DFT results

We ran DFT-PBEsol on a substitutional calcium impurity at the carbon site in 4H-SiC (space group No. 186) (polytype 4H, h site of the C sublattice, charge q = +2, relaxed geometry with off-site Ca) (remark: rough, as its electronic state depends on the k-points) and found that its 3rd shortest Ca–Si distance, counting neighbors of Ca and of its unrelaxed position is 2.65 Å, its Ca–Si stretching force constant for the 3rd nearest Si among the neighbors of Ca and of its initial site is 6.5 eV/Å², its distance r(Ca–Si) to the 4th nearest Si (counting atoms neighbouring Ca or its site before relaxation) is 2.77 Å and its stretching constant k(Ca–Si) for the 4th nearest Si among atoms neighboring Ca or its starting site is 5.1 eV/Å².